Mg3Cd2ZnSe6 (No. 115) by DFT (PBEsol) -> CBM effective mass 0.13 m₀
MgThI6 (No. 162) by DFT-LDA -> CBM effective mass 0.83 m₀
MgZn3O2S2 (No. 5) by HISS -> CBM effective mass 0.25 m₀
In3AsS3 (No. 8) by AM05 (remark: doubtful: the gap is so narrow that the bands may be inverted) -> CBM effective mass 0.11 m₀
Tl2SBr6 (No. 225) by DFT (PBEsol) -> CBM effective mass 0.29 m₀
AlSiTe3 (No. 12) by MVS -> CBM effective mass 0.49 m₀
CdZn3S2Te2 (R3m) by r2SCAN meta-GGA (remark: doubtful: the gap is so narrow that the bands may be inverted) -> CBM effective mass 0.12 m₀
K2NaOBr (No. 123) by DFT (PBEsol) -> CBM effective mass 0.34 m₀
HgBe7S5Se3 (No. 156) by r2SCAN+SOC -> CBM effective mass 0.91 m₀
MgLaCuP2 (No. 156) by MVS -> CBM effective mass 0.55 m₀
NaLa2TaS5O (No. 1) by r2SCAN meta-GGA -> CBM effective mass 0.98 m₀
LiC2N3 (Cmcm) by DFT-LDA (remark: doubtful) -> CBM effective mass 1.04 m₀
BaAgBiS3 (No. 11) by r2SCAN meta-GGA -> CBM effective mass 0.40 m₀
Ra2YPO6 (Fm-3m) by DFT (PBEsol) (remark: doubtful) -> CBM effective mass 1.24 m₀
Sr2ScSbO6 (No. 148) by r2SCAN meta-GGA -> CBM effective mass 0.63 m₀
Sr3Al2MoO9 (No. 164) by r2SCAN meta-GGA (remark: doubtful) -> CBM effective mass 1.05 m₀